DFT results

optB86b-vdW gives an antiparallel heterobilayer of HfSe2 on ZrSe2 undergoing interlayer sliding from AbC AcB to AbC BaC (sites lettered from the bottom, anions in capitals, strained to a common lattice) (remark: not checked against measurements; sensitive to the choice of valence shells) an interlayer binding energy (in AbC AcB stacking) of 21.44 meV/Å², a sliding barrier (out of AbC AcB stacking) of 14.40 meV per unit cell, a sliding barrier per area (out of AbC AcB stacking) of 1.186 meV/Å², a sliding barrier (out of AbC BaC stacking) of 11.69 meV per unit cell and a peak interlayer shear stress (out of AbC AcB stacking) of 268 MPa. r2SCAN+rVV10 gives InMe2(OiPr) adsorbed on α-cristobalite SiO2(101) with 4.9 single silanols per nm² (coverage 0.61 per nm², intact) (remark: at best metastable, as a reacted form is lower in r2SCAN+rVV10) a net Bader charge of the adsorbate of 0.09 e and a shift in the local vacuum level above the surface upon adsorption of -0.50 eV. HSE06 ΔSCF on r2SCAN geometries gives the Al_Zr–H_i center in baddeleyite (ZrO2) (charge 0, atom: O with 3 Zr at 2.06 to 2.13 Å, 2.9 Å from the defect) (remark: such values missed their lab check) an O 1s binding energy shift with respect to the corresponding site in the pristine bulk of -0.62 eV and a ΔEB(O 1s) relative to the perfect-crystal O site average of -0.37 eV. HSE06 on r2SCAN geometries gives an In atom (with a share of the trapped electrons; neighbours O at 2.08, 2.19 and 2.24 Å; nearest metal Zn at 2.59 Å; 1.79 Å from the defect) at an O vacancy (charge 0; the missing O was bonded to 2 In and 1 Zn; nearest metals In at 1.8 Å, Zn at 2.2 Å, In at 2.5 Å, Ga at 3.3 Å and In at 3.6 Å) in a-InGaZnO4 (low density, 4.75 g/cc) (remark: such values missed their lab check, which had only other elements; a learned potential made the glass; includes a lasting rearrangement of the glass) a ¹¹⁵In NQCC (C_Q) of -362 MHz and an asymmetry ηQ of the quadrupole coupling tensor of 0.63. PBE0-D3(BJ)//ωB97X-D3(BJ) predicts that the gas-phase ion-pair formation e⁻ + Fe(OH)(Me-amd) → Fe(OH)⁺ + Me-amd⁻ + e⁻ (Me-amd: N,N'-dimethylacetamidinato) (remark: not checked against measurements) has a thermochemical threshold Eth(0 K) of 9.97 eV. rev-vdW-DF2 gives an ordered monolayer of the thiol C8H18S (R-SH → RS* + H*, R = octyl, H* on a surface anion) on bare monoclinic HfO2(-111) (remark: this kind of calculation missed its lab check; at one density or more, protons moved, so the layer isn't quite the equation's product) an energetically most favourable coverage on a per-molecule basis, of 2.29 and 4.58 of 2.29 molecules/nm². RPBE ΔSCF on r2SCAN+rVV10 geometries gives a Si atom (in C2H6Si; bonded to 2 C, and to 2 Ru of the surface) of reacted SiMe3Cl (split into C2H6Si (on Ru), CH3 (on Ru) and Cl (on Al and Ru)) on RuAl(110) (clean surface) (coverage 1.00 per nm²) (remark: its lab check passed, but had no case like this; other products may be lower) a Si 2p3/2 binding energy (referenced to the Fermi level, calibrated to one measured line) of 99.17 eV. PBE0-D3(BJ)//ωB97X-D3(BJ) gives the gas-phase dissociative electron attachment e⁻ + Ti(SiH3)(OMe)3 → Ti(OMe)3 + SiH3⁻ (remark: not checked against measurements) a thermochemical threshold Eth(0 K) of 0.68 eV.